{"compound": "AlMe3 adsorbed on α-cristobalite SiO2(101) with 4.9 Cl per nm²", "system": "coverage 0.61 per nm², intact", "method": "HSE06-D3//r²SCAN+rVV10", "remark": "not checked against measurements; at best metastable, as a reacted form is lower in r2SCAN+rVV10", "adsorption energy with respect to half a free trimethylaluminium dimer [eV]": 0.05}
{"compound": "AlCl3 adsorbed on Si(100)-(2×1), with one NH2 and one H on each dimer, and every NH2 on the same side of the row", "system": "coverage 0.85 per nm², intact", "method": "HSE06-D3//r²SCAN+rVV10", "remark": "not checked against measurements", "adsorption energy with respect to 1/2 Al₂Cl₆(g) [eV]": -1.52}
{"compound": "one H2O molecule on free-standing pristine monolayer 1H-MoS2", "method": "r²SCAN+rVV10", "remark": "r2SCAN+rVV10 missed its lab check on the few such cases measured", "physisorption binding energy E_b (negative for a bound state) [eV]": -0.147}
{"compound": "AlCl₃ on the (101) face of fluorinated anatase TiO₂ with 5.2 terminal F and 5.2 bridging F per nm²", "system": "coverage 0.86 per nm², intact", "method": "r²SCAN+rVV10", "remark": "not checked against measurements", "adsorption energy with respect to 1/2 Al₂Cl₆(g) [eV]": -0.28}
{"compound": "AlCl₃ on the hydroxylated (001) facet of monoclinic-phase HfO₂ bearing 7.6 bridging OH nm⁻²", "system": "coverage 0.95 per nm², intact", "method": "HSE06-D3//r²SCAN+rVV10", "remark": "not checked against measurements; at best metastable, as a reacted form is lower in r2SCAN+rVV10", "adsorption energy with respect to 1/2 Al₂Cl₆(g) [eV]": -2.29}
{"compound": "BH₃ on clean α-Al₂O₃(0001)", "system": "coverage 0.73 per nm², intact", "method": "RPBE-D3//r²SCAN+rVV10", "remark": "not checked against measurements", "adsorption energy with respect to 1/2 B₂H₆(g) [eV]": -0.78}
{"compound": "atomic H on the ferromagnetic Co(0001) surface", "system": "2.1 H atoms/nm², most stable site", "method": "RPBE on rescaled rev-vdW-DF2 geometries", "remark": "the same calculation in rev-vdW-DF2 missed its lab check on pure metals", "ΔE_H = E(H*) − E(*) − ½ E(H₂, gas) [eV]": -0.39}
{"compound": "N/Ir(111)", "system": "1.7 N atoms/nm², most stable site", "method": "r²SCAN+rVV10 on rescaled rev-vdW-DF2 geometries", "remark": "the same calculation in rev-vdW-DF2 missed its lab check on pure metals", "adsorption energy for NH₃(g) + * → N* + 3/2 H₂(g) (negative if exothermic) [eV]": 0.69}
{"compound": "atomic B on the Ru(0001) surface", "system": "1.7 B atoms/nm², most stable site", "method": "RPBE on rescaled rev-vdW-DF2 geometries", "remark": "the same calculation in rev-vdW-DF2 missed its lab check on pure metals", "adsorption energy for BH₃(g) + * → B* + 3/2 H₂(g) (negative if exothermic) [eV]": -0.85}
{"compound": "clean InN(0001)-2×2 with In adatoms", "system": "reaction GaCl(g) → GaCl* (adsorption of a growth species), 1.30 nm² cell", "method": "rev-vdW-DF2//r²SCAN+rVV10", "remark": "not checked against measurements; a bond of the slab itself opens; includes a rearrangement of the surface; its electronic state is in doubt", "E_ads (negative for exothermic adsorption) [eV]": -1.67}
{"compound": "one NH3 molecule on free-standing graphene with a ten-atom hole (two fused rings) whose 8 rim atoms each carry one H", "method": "RPBE-D3(0) on r²SCAN+rVV10 geometries", "remark": "r2SCAN+rVV10 missed its lab check on the few such cases measured", "physisorption binding energy E_b (negative for a bound state) [eV]": -0.330}
{"compound": "clean GaAs(001)-(2×4)β2", "system": "reaction As4(g) → As4* (adsorption of a growth species), 2.55 nm² cell", "method": "RPBE//r²SCAN+rVV10", "remark": "not checked against measurements", "E_ads (negative for exothermic adsorption) [eV]": 0.10}
{"compound": "AlCl₃ on Ta-ended bare θ-TaN(0001)", "system": "coverage 1.12 per nm², intact", "method": "rev-vdW-DF2", "remark": "the same calculation in r2SCAN+rVV10 missed its lab check; the surface is metastable, as it has a lower form; at best metastable, as a reacted form is lower in r2SCAN+rVV10", "adsorption energy with respect to 1/2 Al₂Cl₆(g) [eV]": -1.96}
{"compound": "atomic N on the Mo(110) surface", "system": "1.8 N atoms/nm², most stable site", "method": "r²SCAN+rVV10 on rescaled rev-vdW-DF2 geometries", "remark": "the same calculation in rev-vdW-DF2 missed its lab check on pure metals", "adsorption energy for NH₃(g) + * → N* + 3/2 H₂(g) (negative if exothermic) [eV]": -0.98}
{"compound": "AlMe3 adsorbed on hydroxylated wurtzite ZnO(10-10), with 3.0 terminal OH, 3.0 bridging OH and 3.0 H2O per nm²", "system": "coverage 0.75 per nm², intact", "method": "rev-vdW-DF2//r²SCAN+rVV10", "remark": "not checked against measurements; a bond of the surface opens", "adsorption energy with respect to half a free trimethylaluminium dimer [eV]": -0.90}
{"compound": "one O2 molecule on free-standing monolayer 1H-WSe2 with two Se vacancies, one in each face and as close as they can be", "method": "HSE06-D3(BJ) on r²SCAN+rVV10 geometries", "remark": "r2SCAN+rVV10 missed its lab check on the few such cases measured; the molecule can also react with the sheet", "physisorption binding energy E_b (negative for a bound state) [eV]": -0.159}